* Al5P2AsSb2 (Imm2), (100) surface, 8.2 Å film: optB86b-vdW calculated band gap 1.14 eV